Calculated properties

compound, space group, theory, remark, formation energy per atom [eV atom⁻¹], observed
ordered Ge0.5Si0.5O2, F-43m, PBEsol, -, -2.20, -
Na2H6SeSO10, P1, vdW-DF-C09, doubtful: it includes the strain energy of another functional's geometry, -1.23, -
calcium titanium tin oxide (Ca2TiSnO6), Pmm2, PBE, -, -2.58, -
copper gallium telluride (CuGaTe2), P4/mmm, PBE+D3(BJ), doubtful: it includes the strain energy of another functional's geometry, -0.06, "CuGaTe2 (I-42d): formation enthalpy = -168.2 kJ/mol, or -0.4358 eV/atom"
RuPdGe2, P21, PBE, doubtful: it includes the strain energy of another functional's geometry, -0.30, -
W3ReSe2Te6, Pm, r²SCAN, doubtful: it includes the strain energy of another functional's geometry, -0.17, -
Ag2BeSiO4, Pc, PBE, doubtful: it includes the strain energy of another functional's geometry, -1.66, -
Si3ZrO8, Cmmm, PBEsol, -, -2.21, -
ordered AlSe0.75S0.25, P3m1, PBE+D3, doubtful: it includes the strain energy of another functional's geometry, -0.76, -
barium lithium aluminum oxide (Ba2LiAlO4), P4/mmm, SevenNet-0 (machine-learned potential), -, -2.46, -
ordered AlSb0.8As0.2, I-4, r²SCAN, -, -0.33, -
magnesium tin arsenide (MgSnAs2), Ima2, PBE, -, -0.09, -
Li2TaNbO6, R-3, PBE, doubtful: it includes the strain energy of another functional's geometry, -2.65, -
iron gallium nitride (Fe3GaN), Pm-3m, WC, -, -0.23, -
strontium magnesium sulfide (SrMgS2), P4/mmm, WC, doubtful: it includes the strain energy of another functional's geometry, -1.69, -
ordered Ni2Ge0.5Si0.5, R-3m, MACE-MPA-0 (machine-learned potential), -, -0.29, -
silver arsenide (AgAs2), Pa-3, PBE, -, 0.19, -
CsLaSi4, Pmmm, PBE, doubtful: it includes the strain energy of another functional's geometry, -0.23, -
Ag2ZnSiSe4, P-3m1, PBE+D3(BJ), -, -0.08, -
18R-zinc(II) sulfide, -, LDA, -, -0.82, ZnS (phase not stated): formation enthalpy = -202.9 kJ/mol (298.16 K)
V4GaTe8, F-43m, SCAN, doubtful: it includes the strain energy of another functional's geometry, -0.47, -
Ta4CN3, Cmmm, LDA, -, -1.34, -
lithium lanthanum yttrium phosphide (Li6LaYP4), P2/m, PBE, -, -1.03, -
ordered Hf0.5Zr0.5O2, I4_1/a, WC, doubtful: it includes the strain energy of another functional's geometry, -3.64, -